DFT results

According to DFT (LDA), the point defect Ga(Zn) in sodium zinc antimonide in P4/nmm (sublattice concentration 1/8) has a density of states within about 0.4 eV of the Fermi energy of 0.117 states/eV per atom.